Simulation summary

At the HSE06 level, LiAg₂IrF₈ (P2/m, #10) shows a sizes of the largest moments within atomic spheres (Ir) of 0.57 μB and a sizes of the largest moments within atomic spheres (Ag) of 0.31 μB.
According to r2SCAN, EuBi₂O₄I (P4/mmm, #123) has a bulk over shear modulus of 1.79, a longitudinal sound speed of 3.81 km/s, a transverse sound speed of 2.16 km/s, a mean sound speed of 2.40 km/s, a Debye temperature of 268 K and a minimum lattice thermal conductivity of 0.64 W/(m K).
At the r2SCAN level, La₂Pt₉In (Cmmm, #65) shows an interband ε2 (0.5 eV) of 72, an interband ε2 (0.75 eV) of 57, an interband ε2 (1 eV) of 45, an interband ε2 (1.25 eV) of 40, an interband ε2 (1.5 eV) of 31 and an interband ε2 (2 eV) of 26.
According to r2SCAN, TiNbFe2 (P4/mmm) has a resistivity times mean free path along worst axis of 8.53 ×10⁻¹⁶ Ω m² and a spin polarisation of current of 41 %.
According to r²SCAN+rVV10, RbKCrS₃ (C2/c, #15) has a quadrupole coupling size (K) of 2.25 MHz, a highest NQR line (K) of 1.18 MHz, a field gradient Vzz (Cr) of -5.73 ×10²¹ V/m², a field gradient's asymmetry (Cr) of 0.69, a quadrupole coupling size (Cr) of 20.8 MHz and a highest NQR line (Cr) of 11.2 MHz.
At the r2SCAN level, KCoZrS₃ (P2₁/m, #11) shows a mean Bader charge (K) of 0.84 e, a mean Bader charge (Co) of 0.56 e, a mean Bader charge (Zr) of 2.11 e and a mean Bader charge (S) of -1.17 e.
According to r²SCAN+rVV10, Fr₂RbAlCl₆ (Fm3̄m, #225) has a nearest neighbours (Al–Cl) of 2.33 Å, a nearest neighbours (Rb–Cl) of 3.06 Å and a nearest neighbours (Fr–Cl) of 3.83 Å.
At the r2SCAN level, Mo₂RuSi (Immm, #71) shows a mean Bader charge (Mo) of 0.36 e, a mean Bader charge (Ru) of -0.73 e and a mean Bader charge (Si) of 0.00 e.